monoclinic ordered LiIn0.5Ga0.5O2 in P2/m
functional: PBEsol
electron effective mass: 0.35 m0

monoclinic ordered PbS0.5Se0.5 in C2/m
functional: LDA
remark: doubtful: the gap is so narrow that the bands may be inverted
electron effective mass: 0.11 m0

monoclinic ordered Ge0.5Si0.5O2 in P2_1, [100] axis strained uniaxially by +3%
functional: PBE+D3
electron effective mass: 0.59 m0

β-MgCl2 in P-3m1, +0.5% biaxial strain in the (0001) plane
functional: PBEsol
electron effective mass: 0.37 m0

Pb3Ti2SnO9 in P4/mmm, at 6 GPa
functional: PBEsol
electron effective mass: 0.67 m0

CaTiO2S in P3m1
functional: r2SCAN
remark: doubtful
electron effective mass: 1.92 m0

trigonal Zn2CdO3 in P3m1
functional: r2SCAN
electron effective mass: 0.12 m0

monoclinic Al2GaN3 in Cm
functional: PBE
electron effective mass: 0.26 m0

tetragonal TiCaSrO4 in I4mm
functional: PBE
remark: doubtful
electron effective mass: 0.62 m0

monoclinic Al3Sc2YN6 in C2
functional: PBEsol
electron effective mass: 0.34 m0

monoclinic CdPb5Se6 in C2/m
functional: LAK
remark: doubtful
electron effective mass: 0.22 m0

cubic perovskite rubidium cadmium trifluoride, [001], [110] shear strain component = +1.5%
functional: PBEsol
electron effective mass: 0.42 m0

rhombohedral Al2LuLaO6 in R32
functional: PBE
electron effective mass: 1.84 m0

rhombohedral ordered ScIn0.5Ga0.5Se3 in R3, under biaxial strain of +2% in the (0001) plane, other dimensions fixed
functional: PBE
remark: doubtful: the gap is so narrow that the bands may be inverted
electron effective mass: 0.43 m0

tetragonal Sc2Pb3O5F2 in I4/mmm
functional: r2SCAN
remark: doubtful
electron effective mass: 0.43 m0

YScTa2O8 in Cm
functional: r2SCAN
remark: doubtful
electron effective mass: 1.96 m0

ScAlO3 in R3c
functional: vdW-DF-C09
electron effective mass: 3.28 m0

AlGaP2 in P-4m2, -3% biaxial strain in the (001) plane
functional: PBEsol
electron effective mass: 0.36 m0

In3GaP4 in R3m, -1.6% biaxial strain in the (0001) plane
functional: LAK
electron effective mass: 0.15 m0

cubic perovskite potassium trifluorozincate
functional: PBEsol
electron effective mass: 0.44 m0

trigonal AlGaInP3 in P3m1
functional: PBE
electron effective mass: 0.13 m0

Bi2ScAlO6 in P-6m2
functional: LDA
electron effective mass: 0.29 m0

Mg6S4SeTe in P3m1
functional: PBE
electron effective mass: 0.24 m0

KSrZrNbO6 in P4/nmm, +2.25% biaxial strain in the (001) plane, other dimensions held
functional: PBEsol
remark: doubtful
electron effective mass: 0.44 m0

TaNb2VO10 in Pm
functional: PBEsol
remark: doubtful
electron effective mass: 2.14 m0

Y2GeSiO7 in Cm, +1.5% biaxial strain in the (010) plane
functional: PBE
electron effective mass: 0.48 m0

monoclinic SbTaCl8 in P2
functional: PBE
electron effective mass: 2.20 m0

SbSBr in Pnma, -1.2% biaxial strain in the (100) plane
functional: LDA
electron effective mass: 0.31 m0

tetragonal Ti4LaPb2LiO12 in I4/mmm
functional: AM05
remark: doubtful
electron effective mass: 0.61 m0

GeSiN2O in Cm, -2.25% biaxial strain in the (100) plane, other dimensions held
functional: LDA
electron effective mass: 0.42 m0

hexagonal AgLi2F3 in P6_3/mcm
functional: RPBE+D3
electron effective mass: 0.71 m0

monoclinic ordered In0.25Ga0.375Al0.375N in Pm
functional: PBE
electron effective mass: 0.18 m0